crystal  space group  functional  result
monoclinic Sc2AlO3(BO3)  P2_1/m, No. 11  PBEsol  density 3.33 g/cm³
cubic intermetallic TiCu4Ag  F-43m, No. 216  PBE  density 8.32 g/cm³; energy above competing phases 39 meV/atom; cohesive energy 3.69 eV/atom; states at Fermi level 0.90 per eV per atom
Cu3Au-type ScIr3  -  r²SCAN  density 17.16 g/cm³; energy above competing phases 6 meV/atom; cohesive energy 7.01 eV/atom; states at Fermi level 1.07 per eV per atom
tetragonal ThTcSi (thorium technetium silicide)  P4/nmm, No. 129  PBEsol  density 9.78 g/cm³; states at Fermi level 0.90 per eV per atom
hexagonal NaTaW2S6 (sodium tantalum tungsten sulfide)  P-62m, No. 189  r²SCAN  density 6.22 g/cm³; energy above competing phases -42 meV/atom; cohesive energy 5.41 eV/atom
hexagonal intermetallic ScCuSn  P6_3mc, No. 186  r2SCAN+rVV10  density 6.68 g/cm³; energy above competing phases 12 meV/atom; cohesive energy 4.55 eV/atom; states at Fermi level 0.15 per eV per atom
rhombohedral Pd3Se8 (palladium selenide)  R-3, No. 148  r²SCAN  density 6.67 g/cm³; energy above competing phases 33 meV/atom; cohesive energy 3.19 eV/atom; states at Fermi level 0.58 per eV per atom
rhombohedral Ca2Rh3P (calcium rhodium phosphide)  R-3m, No. 166  r²SCAN  density 6.96 g/cm³; cohesive energy 4.77 eV/atom; states at Fermi level 0.48 per eV per atom
orthorhombic intermetallic RuCu2Ga3  Cmmm, No. 65  PBE  density 7.44 g/cm³; energy above competing phases 75 meV/atom; cohesive energy 3.79 eV/atom; states at Fermi level 0.37 per eV per atom
WRu2B5  P3m1  r²SCAN  density 9.68 g/cm³; energy above competing phases 58 meV/atom; cohesive energy 6.74 eV/atom; states at Fermi level 0.18 per eV per atom
orthorhombic Re2RuB (rhenium ruthenium boride)  Cmcm, No. 63  r²SCAN  density 16.59 g/cm³; energy above competing phases 47 meV/atom; cohesive energy 7.08 eV/atom; states at Fermi level 0.58 per eV per atom
monoclinic Na5H3O  Cm, No. 8  rev-vdW-DF2  density 1.46 g/cm³
CsRb2Au5Zn2  Amm2  r²SCAN  density 8.51 g/cm³; energy above competing phases 43 meV/atom; cohesive energy 2.53 eV/atom; states at Fermi level 0.20 per eV per atom
LaThPbSb  R3m  r²SCAN  density 8.40 g/cm³; energy above competing phases 18 meV/atom; cohesive energy 4.80 eV/atom; states at Fermi level 0.18 per eV per atom
orthorhombic intermetallic SrLaAu4  Imm2, No. 44  r²SCAN  density 11.29 g/cm³; energy above competing phases 6 meV/atom; states at Fermi level 0.62 per eV per atom
rhombohedral AgTe3 (silver telluride)  R-3m, No. 166  optB86b-vdW  density 7.29 g/cm³; states at Fermi level 0.667 per eV per atom